First-principles data

Q: What does r2SCAN ΔSCF on r2SCAN+rVV10 geometries give for a surface Ru atom (bonded to 6 Al and 4 Ru, and to Mg of the adsorbate; level with the adsorbate-free surface's top heavy atom; one of 2 alike) beside reacted MgCp2 (split into C5H5Mg (on Al and Ru) and C5H5 (on Ru)) on bare RuAl(110) (coverage 1.00 per nm²) (remark: its lab check passed, but had no case like this; its calibration, in a metal, may not carry over; other products may be lower)?
A: The Ru 3d5/2 core-level binding energy relative to E_F (calibrated against one experimental peak) is 278.53 eV.

Task: estimate the PW6B95-D3(BJ)//ωB97X-D3(BJ) result for the gas-phase reaction WCl5 + SiH(NH2)3 → WHCl4 + SiCl(NH2)3 (second reactant: a molecular model of a hydride on nitride; surface modeled: silicon nitride) (remark: not checked against measurements; another of the model's groups binds in the highest saddle, which may lie too low; strong spin-orbit coupling is left out).
Answer: ΔH‡ (298 K, doublet path, vs. separated reactants) -3.0 kJ mol⁻¹

Q: What does DFT-r2SCAN give for Zn and Zr co-doped wurtzite AlN (8.33% and 8.33% of cation sites, respectively) (stress-free, one quasi-random Al40Zn4Zr4N48 cell, lowest unconstrained path found for polarization reversal in 48 formula units) (remark: not checked against measurements)?
A: The ΔE_sw (switching barrier) is 82.8 meV per formula unit.

Task: estimate the r2SCAN+rVV10 result for sphalerite-type GaN with Mg and Ti occupying 16.7% and 16.7% of the cation sublattice, respectively (stress-free, one quasi-random Ga32Mg8Ti8N48 cell).
Answer: effective coordination number (ECN) of Ga 3.9, mean bond distance of Ga to its bonded neighbours 1.949 Å, effective coordination number (ECN) of Ti 4.0, mean bond distance of Ti to its bonded neighbours 1.923 Å, effective coordination number (ECN) of Mg 4.0 and mean bond distance of Mg to its bonded neighbours 2.050 Å

Q: What does scalar-relativistic LDA give for an isolated pair of neutral C and In atoms (lowest electronic state found, relative to the separate atoms) (remark: not checked against measurements)?
A: The interaction potential at an internuclear distance of 0.45 Å is 838.8 eV, the interaction potential at an internuclear distance of 0.5 Å is 626.1 eV, the interaction potential at an internuclear distance of 0.6 Å is 350.9 eV, the interaction potential at an internuclear distance of 0.7 Å is 201.1 eV, the interaction potential at an internuclear distance of 0.8 Å is 119.6 eV and the interaction potential at an internuclear distance of 0.9 Å is 73.43 eV.

Q: What does ωB97M-V/SMD//B3LYP-D4 give for the third transition state in the aqueous cleavage of the Si-Ge bond of Si(OSiH3)2(GeH3)-GeH3 (a cluster model of SiGe under its native oxide) by OH⁻ (3 further explicit waters, etchant at 1 mol/L, associative path; at this point: H transfer)?
A: The IAO atomic charge at the Si centre is 1.53 e and the partial charge on the leaving germanium from intrinsic atomic orbital analysis is -0.13 e.

Task: estimate the DFT-r2SCAN result for the N_O defect in a-In-Ga-Zn-O with a cation ratio of In:Ga:Zn = 2:1:1 (mean over sites, Fermi level at the conduction band minimum, against ½N2 and ½O2) (remark: a learned potential made the glass; not checked against measurements, and a related check on crystals missed).
Answer: formation energy in charge state +1 5.35 eV and formation energy in charge state -1 4.17 eV

Q: What does DFT-r2SCAN give for an O atom (bonded to 3 In; 2.65 Å from the defect) at interstitial H (charge +1; as a hydroxyl; nearest metals In at 2.6 Å, In at 2.7 Å, In at 2.9 Å, In at 3.0 Å and In at 3.2 Å) in In-Zn-O in the amorphous phase (In:Zn at. ratio 5:1) (remark: not checked against measurements; a learned potential made the glass; without the cell's charged background, about 0.2 eV higher per unit of positive charge; with the core hole its sign may differ)?
A: The initial-state O 1s core-level shift (CLS) from the mean O binding energy in the defect-free film is -0.28 eV and the initial-state contribution to the O 1s binding energy shift, referenced to the same atom with no defect present is 0.20 eV.

Task: estimate the RPBE result for Cl substituting for Al at the coincidence interface of RuAl(110) with Ti-terminated TiN(111) (one solute atom per 1.64 nm², matched at 13:21 surface cells, rotated by 11.3°, TiN strained by 1.7% and -1.2%) (remark: not checked against measurements; an idealized interface, with no sites tried inside the TiN).
Answer: lowest segregation energy, referenced to a substitutional site in bulk RuAl (negative values favour segregation) -1.42 eV

Task: estimate the PBEsol on r2SCAN geometries result for the recoil ejection of Cu from the surface of bare Cu(100) (kick along the outward normal to the Cu atom, which has 8 Cu-Cu bonds to the surface and is outermost, 1.01 nm² cell at 0 K) (remark: the same calculation in r2SCAN missed its lab check on differences between elements' cohesive energies).
Answer: unrelaxed removal energy of neutral Cu (all atoms fixed) 4.76 eV

Task: estimate the DFT-HSE06 result for an interface-adjacent O vacancy in the SiO2/4H-SiC(1-100) heterostructure (3.2 Å into the amorphous SiO2 from interface 2, at a site bonded to 2 Si) (remark: one site in one model).
Answer: net spin moment of the cell at charge +1 1 μB, shortest Si-Si distance across the vacancy in charge state +1 3.61 Å and Hirshfeld spin moment of the Si atom carrying the most spin, charge state +1 0.56 μB

Q: What does ωB97M(2) with measured sublimation enthalpies and rev-vdW-DF2's formation energy of the solid give for the reaction Ir(acac)3(g) + Al(C2H5)3(g) → IrAl(s) + 3 CH2CCHCCH(g) + 3 C2H4(g) + 6 H2O(g) (acac: acetylacetonate) (remark: the same calculation in ωB97M-V missed its lab check)?
A: The heat of reaction at 298 K (ΔH) is 11.32 eV.

Task: estimate the transition-state theory on rev-vdW-DF2//r2SCAN+rVV10 result for the reaction MeSH → SMe* + H* (by S-H scission, opening one of the surface's Si-O bonds; MeSH = methanethiol) on OH-terminated amorphous SiO2 (4.1 OH nm⁻²) (1.45 nm² cell, gas at 10 Pa) (remark: this method missed its lab check on sticking probabilities; a lower path may exist; one patch of a glass that a learned potential made; the product can fall back, so it assumes a further step that takes 1 s; the slab has a lower form; with estimated vibrations).
Answer: log10 of the net rate per site in s⁻¹ at 150 °C, ignoring competing reactions -15.1, log10 of the net rate per site in s⁻¹ at 250 °C, ignoring competing reactions -14.7, log10 of the net rate per site in s⁻¹ at 350 °C, ignoring competing reactions -14.4 and log10 of the net rate per site in s⁻¹ at 450 °C, ignoring competing reactions -14.2

Q: What does RPBE ΔSCF on r2SCAN+rVV10 geometries give for a surface Al atom (bonded to 6 Al, and to Cl and Mo of the adsorbate; 0.4 Å above the adsorbate-free surface's top heavy atom) beside intact adsorbed MoO2Cl2 on bare Al(111) surface (coverage 0.91 per nm²) (remark: its lab check passed, but had no case like this; partly dissociated, with a bond stretched by over 18%; at best metastable, as a reacted form is lower)?
A: The Al 2p3/2 core-level binding energy relative to E_F (calibrated against one experimental peak) is 73.13 eV and the E_B(Al 2p3/2) − E_B(substrate Al 2p3/2) is 0.48 eV.

Q: What does r2SCAN+rVV10 give for wurtzite Zn0.67Mg0.33O:Y with 8.33% cation-site substitution and 4.17% of cation sites vacant for charge compensation (stress-free, one quasi-random Zn26Mg16Y4O48 cell) (remark: this method missed its lab check)?
A: The ion-clamped dielectric constant perpendicular to c is 3.61 and the high-frequency relative permittivity ε_∞ along c is 3.69.

Task: estimate the transition-state theory on HSE06-D3(BJ)//r2SCAN+rVV10 result for the reaction N-H* + SiMe3(NMe2) → N-SiMe3* + HNMe2 (SiMe3(NMe2) = (dimethylamino)trimethylsilane) on aminated monoclinic HfO2(001), with 3.8 bridging NH2 and 3.8 bridging OH per nm² (1.06 nm² cell, gas at 10 Pa) (remark: not checked against measurements; the slab has a lower form).
Answer: E_a,des of the gaseous product at 250 °C (Arrhenius) 0.35 eV and log10 of the rate coefficient for desorption of the gaseous product in s⁻¹ at 250 °C 12.3

Task: estimate the B2GP-PLYP-D3(BJ)//ωB97X-D3(BJ) result for the gas-phase dissociation TiCl2(NEt2) → TiCl2 + NEt2 (remark: not checked against measurements).
Answer: D_0 3.52 eV

Task: estimate the rev-vdW-DF2//r2SCAN+rVV10 result for EtSH adsorbed on Si(100)-(2×1), with one F on each dimer atom (coverage 0.85 per nm², intact) (remark: not checked against measurements).
Answer: E_ads (negative for stable adsorption) -0.39 eV

Q: What does rev-vdW-DF2 give for cyclo[CH(SiCl2)CHCHCHCH] adsorbed on Ni-terminated δ-Ni2Si(100) (axes b < a < c)?
A: The net QTAIM charge on the adsorbate is -0.20 e, the work function shift on adsorption at 1 adsorbate per 1.05 nm² is -0.29 eV and the highest adsorbate normal-mode frequency (harmonic approximation) is 3119 cm⁻¹.

Q: What does B2GP-PLYP-D3(BJ)//ωB97X-D3(BJ) give for the gas-phase dissociation GeH3(OSiMe3) → GeH3 + OSiMe3 (remark: not checked against measurements)?
A: The D_0 is 4.55 eV.

Task: estimate the transition-state theory on r2SCAN+rVV10 result for the reaction Ru(dmbd)(CO)3 → C9H9O3Ru* + H* (by C-H scission; Ru(dmbd)(CO)3 = tricarbonyl(2,3-dimethylbutadiene)ruthenium) at a full inhibitor layer of ethanol (bound by EtOH → C2H5O* + ½ H2; 5.7 per nm²), less one molecule per cell, on pristine Ru(0001) (1.57 nm² cell, gas at 10 Pa) (remark: not checked against measurements; an unconfirmed saddle; assumes that the H is carried off; the inhibitors move aside, over an unknown barrier; with estimated vibrations).
Answer: log10 of the net rate per site in s⁻¹ at 150 °C, ignoring competing reactions -12.3, log10 of the net rate per site in s⁻¹ at 250 °C, ignoring competing reactions -10.5 and log10 of the net rate per site in s⁻¹ at 350 °C, ignoring competing reactions -9.2

Task: estimate the rev-vdW-DF2 result for MoO(OH) surface species on a Mo3Si(110) slab with silicon termination.
Answer: shortest Mo-Mo bond length at the adsorbate/surface interface 2.40 Å, nearest surface Si distance from adsorbate Mo 2.58 Å, nearest surface Si distance from adsorbate O 1.72 Å, longest Mo–O bond in the adsorbed species 2.17 Å and oxygen–hydrogen bond length in the adsorbate 0.98 Å

Q: What does DFT-HSE06 give for Ga on Hf's site in HfZrO4 (Pc) (polar orthorhombic phase, Hf and Zr in alternate (001) planes, charge 0, spin 1/2, about C1 symmetry, nucleus: Hf with 7 O at 2.03 to 2.28 Å, 4.7 Å from the atom with the most spin) (remark: a lower, rearranged state exists; the isotropic part lacks core polarization)?
A: The ¹⁷⁷Hf isotropic hyperfine parameter a_iso is 2.52 MHz and the axial hyperfine constant b of hafnium-177 with A∥ = a + 2b is 0.84 MHz.

Q: What does r2SCAN+rVV10 give for thiophene adsorbed on bare Mo(110) (coverage 0.89 per nm², intact) (remark: at best metastable, as a reacted form is lower in r2SCAN+rVV10)?
A: The surface preparation energy (distortion to the adsorption geometry) is 0.23 eV, the energy cost of distorting the adsorbate from its free geometry to its adsorbed geometry is 2.38 eV, the interaction energy (E_int) of the distorted fragments, adsorbate and surface is -5.49 eV and the nonlocal dispersion contribution to the adsorption energy is -0.60 eV.

Q: What does PBEsol on HSE06 geometries give for N on Al's site in wurtzite AlN (P63mc) (charge +3, spin 1/2, about Cs symmetry, nucleus: N with 3 N at 1.31 to 1.38 Å, part of the defect, 2.82 Å from the atom with the most spin)?
A: The isotropic ¹⁴N hfcc is 1.51 MHz, the b(¹⁴N) in A∥ = a + 2b is 0.53 MHz, the e²Qq/h (¹⁴N) is 0.19 MHz and the ∫(ρ↑ − ρ↓) dV over the atom's Voronoi cell is 0.012 electrons.

Q: What does ωB97M-V/SMD//B3LYP-D4 give for the reaction intermediate for cleavage of the Al–O bond in Al(OH)F(H2O)-OAl(OH)2(H2O) (Al2O3 cluster model) by HF in aqueous solution (3 further explicit waters, etchant at 1 mol/L, a path on which the metal first binds the new group; at this point: with the bond whole and a new group other than water on the metal)?
A: The Al-O WBO (bond to leaving group) is 0.36, the IAO atomic charge at the Al centre is 1.52 e and the partial charge on the leaving oxygen from intrinsic atomic orbital analysis is -0.89 e.

Task: estimate the ωB97X-D3(BJ) result for gaseous ZnCl(OEt)⁻ (doublet, anion of: chloro(ethoxo)zinc).
Answer: ZPVE 1.906 eV

Q: What does DFT-r2SCAN give for an O atom (bonded to 2 In and 1 Ga; 3.60 Å from the defect) at interstitial H (charge -1; as H on metal; nearest metals Zn at 1.7 Å, In at 2.1 Å, Zn at 2.9 Å, Ga at 3.0 Å and In at 3.2 Å) in amorphous InGaZnO4 (remark: not checked against measurements; a learned potential made the glass; usually not the lowest form at this charge; includes a lasting rearrangement of the glass; without the cell's charged background, about 0.2 eV higher per unit of positive charge; with the core hole its sign may differ)?
A: The initial-state O 1s core-level shift (CLS) from the mean O binding energy in the defect-free film is -0.07 eV and the initial-state contribution to the O 1s binding energy shift, referenced to the same atom with no defect present is 0.08 eV.

Q: What does DFT-HSE06 give for vacancy-compensated Zn-doped Pca2₁ ZrO2, Zn on 9.38% of cation sites and vacancies on 4.69% of O sites (stress-free, one quasi-random Zr29Zn3O61 cell, single domain, axis 1 the long one and 3 along the polarization as counted from fluorite) (remark: not checked against measurements)?
A: The d33 is -0.7 pm/V, the d31 is -1.9 pm/V, the d32 is -2.5 pm/V, the d15 is -3.3 pm/V, the d24 is 7.9 pm/V and the effective thin-film piezoelectric constant d33,f, clamped in plane, along c is -2.26 pm/V.

Task: estimate the ωB97X-D3(BJ) result for gaseous TaHCl⁺ (triplet, cation of: chlorohydridotantalum).
Answer: ZPVE 0.184 eV

Q: What does rev-vdW-DF2 give for P substituting for one Si atom in the outermost atomic layer of Si-terminated IrSi(011) (axes b < a < c) (remark: this method missed its lab check on pure metals)?
A: The energy change on replacing one silicon atom with phosphorus drawn from gaseous PH3 less 3/2 H2, the removed atom going to solid silicon is -0.38 eV and the segregation energy relative to the equivalent site 4.5 Å below the surface (negative if this site is favored) is -0.40 eV.

Task: estimate the DFT-HSE06 result for interstitial O in amorphous In-Ga-Zn oxide (In:Ga:Zn = 1:3:6) (at a site where it rests at charge 0 as a peroxide ion, with O bonded to Ga at 1.88 Å, Zn at 2.04 Å, and O bonded to Ga at 1.99 Å, Zn at 2.00 Å, Fermi level at the conduction band minimum, against ½O2) (remark: a learned potential made the glass; not checked against measurements, and a related check on crystals missed; a single hole may be bound too weakly; one site in one model; a lower form of another sort isn't counted).
Answer: formation energy in charge state -1 0.76 eV